First-principles data

DFT (LDA) gives a sheet of InGaS2 [Cm] (2 layers) (remark: doubtful) an IP of 5.5 eV.
DFT-PBEsol gives a neutral vacancy on the N sublattice in GeH₂K₃NO₃ [P-1] (cell size N_atoms = 40) a computed largest energy gap near the Fermi level of 3.220 eV and a computed energy of the lowest unoccupied state relative to the highest occupied state of 0.000 eV.
DFT-r2SCAN predicts that As₂In₈P₃Sb₃ [Cm] has a unit cell dimension a of 7.587 Å, a b-axis lattice constant of 4.382 Å and a unit-cell edge length c of 28.86 Å.
AM05 gives a neutral Sr vacancy (4-fold site) in Sr3Ta2O8 [R-3m] (52-atom cell) (remark: doubtful: the cell's symmetry or starting geometry may have kept it from a lower structure) a maximum local spin moment of 0.344 μ_B.